* La1 Mg4 Na1 P4 (P2/c, no. 13): HSE06 computed direct band gap 1.96 eV
* (001) Al3 Mo1 Ti4 surface (I4/mmm, no. 139): r²SCAN specific surface energy 1.94 J/m^2
* F8 Ge1 Pd1 (C2, no. 5), gap: HSE06, wavelength: 589, thickness: 500: r2SCAN with independent particles and HSE06's gap, where absorption reaches 1 per μm (remark: by direct transitions alone, 0.43 eV above the indirect gap) E(α = 1 μm⁻¹) 3.14 eV
* Cl3 Cs1 Sc1 (P63/mmc, no. 194): HSEsol ΔE_f -2.20 eV per atom
* Ag3 K3 P2 (R-3m, no. 166): r²SCAN computed band gap E_g 1.44 eV
* W4GeSi (I422): r²SCAN magnetization M 0.00 Bohr magnetons per atom
* Ni1 Pd2 Zn1 (P4/mmm, no. 123): r²SCAN magnetization M 0.28 Bohr magnetons per atom
* MnAgAu (Pnma): r²SCAN magnetization M 1.40 Bohr magnetons per atom
* Eu3HF5 (Imm2): r²SCAN magnetization M 2.33 Bohr magnetons per atom
* Mn3Zn (Cmcm): r²SCAN magnetization M 0.95 Bohr magnetons per atom
* Cu1 S1 Tl1 (Pnma, no. 62): HSE06 computed band gap E_g 0.48 eV
* Ir2 Os3 Ta3 Zr2 (Immm, no. 71): PBE modulus of rigidity 84.3 GPa, tensile modulus 225 GPa
* Cu5 Na4 O10 (C2/m, no. 12): r²SCAN cell volume per atom 12.0 Å^3/atom
* Co1 Sc2 Sn6 (Cmmm, no. 65): r²SCAN bulk modulus K 74 GPa
* Al3 C4 U2 (P63/mmc, no. 194): PBE magnetization M 0.00 Bohr magnetons per atom
* Th3Ir3Pd2 (Cmcm): r²SCAN ΔE_f -0.99 eV per atom
* K1 Li1 Mn1 O3 (Cmcm, no. 63): the learned potential PET-OMATPES, at its own relaxed structure and not DFT's V (MLIP-relaxed) 12.65 Å^3/atom, ML-potential formation energy at its own relaxed geometry -2.001 eV per atom, E_hull (ML potential only, no DFT relaxation) 108 meV atom⁻¹
* I6 Pb1 Pt2 (P-1, no. 2): r2SCAN+rVV10 cell volume per atom 36.2 Å^3/atom
* F4 K1 La1 (R-3m, no. 166): r²SCAN density ρ 3.94 g/cc, E_hull (compound itself excluded from the hull) 44 meV atom⁻¹, cohesive energy per atom 5.36 eV per atom
* Hf3SbN (Cmcm): r²SCAN cell volume per atom 17.4 Å^3/atom
* Eu1 F2 (P-62m, no. 189): r²SCAN largest atom-resolved magnetic moment 6.76 Bohr magnetons, spontaneous magnetization 1.87 T, FM stabilisation energy against the most favourable competing order 1 meV per magnetic atom
* F5 O1 Pb1 V1 (I4, no. 79): PBE ΔE_f -2.57 eV per atom
* Co1 F4 K2 (I4/mmm, no. 139): r2SCAN+U density ρ 2.80 g/cc, E_hull (compound itself excluded from the hull) 166 meV atom⁻¹ [measured: density = 3.22 g/cm³]
* Ni(OH)3·H2O (C2): r2SCAN+U+rVV10 (remark: the magnetic order is undecided) largest atom-resolved magnetic moment 1.66 Bohr magnetons, spontaneous magnetization 0.17 T, FM stabilisation energy against the most favourable competing order 0.0 meV per magnetic atom
* Fe3 K1 O7 V1 (P3, no. 143): r²SCAN magnetization M 0.33 Bohr magnetons per atom
* K2 N1 Na1 (Fm-3m, no. 225): r²SCAN density ρ 2.24 g/cc, E_hull (compound itself excluded from the hull) 758 meV atom⁻¹
* B4 Cr1 Sc1 (Cmmm, no. 65): r²SCAN density ρ 4.32 g/cc, E_hull (compound itself excluded from the hull) 8 meV atom⁻¹, cohesive energy per atom 6.11 eV per atom, electronic DOS g(E_F) 0.05 per eV per atom
* FeGa3 (P42/mnm): PBE density ρ 6.82 g/cc, E_hull (compound itself excluded from the hull) -98 meV atom⁻¹, cohesive energy per atom 3.43 eV per atom
* frankdicksonite (BaF2): r²SCAN ε_∞ (r2SCAN) 2.27 [measured: electronic permittivity = 2.16]
* Co2TaAl (Fm-3m): r²SCAN magnetization M 0.50 Bohr magnetons per atom [measured: saturation moment per atom = 0.375 μB (L2_1)]
* In2 P2 Sr1 (P63/mmc, no. 194): HSE06 computed direct band gap 0.94 eV
* Br1 Cl1 Fr5 I3 (P4mm, no. 99): the RPA on the volume (on PBEsol's orbitals) RPA equilibrium volume 44.59 Å^3/atom